Calculated properties

Task: estimate the r2SCAN+rVV10 result for the reaction N-TaCl4* + N2H4 → N-TaCl3(NHNH2)* + HCl (co-reactant's ligand exchange; following N-H* + TaCl5 → N-TaCl4* + HCl; the grafted Ta is bonded to one N of the surface; one surface proton has also moved) on β-Si3N4(0001) with 6.0 NH2 and 6.0 NH per nm² (1.50 nm² cell) (remark: other bonds change too).
Answer: E_HOMO (slab, vs. vacuum, after reaction, any gas product removed) -5.35 eV, position of the reacted slab's lowest empty electronic state relative to E_vac after release of any product gas -3.29 eV and outward dipole moment change Δμ per cell after the reaction step, relative to the surface before it, excluding any gas-phase product 0.49 e Å